Computed values

tetragonal Ti33N38 (space group P4/mmm) was studied in r²SCAN, where its net spin moment equals 0.00 μB per atom.

Within r2SCAN+rVV10, K2MgCl4 (space group Fd-3m) is found to have a K_0 of 24 GPa.

Within r²SCAN, monoclinic Cu2ReO5 (space group C2/m) (remark: the magnetic order is undecided) is found to have a net spin moment of 0.12 μB per atom.

Within LDA, monoclinic ScHf8TiN12(132) (space group C2/m) is found to have a surface energy γ of 1.54 J/m².

tetragonal Ti2TcAl(102) (space group P4/mmm) was studied in r²SCAN, where its surface energy γ equals 2.40 J/m².

Within r2SCAN+rVV10, rhombohedral K4AgAsSe(10-14) (space group R3m) (remark: may be polar) is found to have a surface energy γ of 0.35 J/m².

Cs2InGaTeS3 (space group Cm) was studied in evGW0 from r2SCAN, where its minimum direct band gap (evGW0) equals 4.27 eV.

Within r²SCAN, tetragonal Zr2Si2AsS (space group P4/nmm) is found to have a G of 94 GPa and an E of 228 GPa.

Within the Bethe-Salpeter equation (on r2SCAN's bands, from HSE06's gap), orthorhombic BeSiO3 (space group Ibam) (gap: HSE06) is found to have an E_opt (lowest bright exciton, band gap from HSE06) of 7.24 eV.

rhombohedral La3InO6(21-34) (space group R-3) was studied in r²SCAN, where its surface energy γ equals 0.94 J/m².

monoclinic BaHfGe2O7 (space group P2_1/c) was studied in r²SCAN, where its density equals 5.67 g/cm³, its formation energy ΔE_cp relative to the most competing phases equals 17 meV atom⁻¹ and its atomisation energy per atom equals 5.94 eV/atom.

tetragonal TiTaW3Cd (space group P4/nmm) was studied in r²SCAN, where its net spin moment equals 0.00 μB per atom.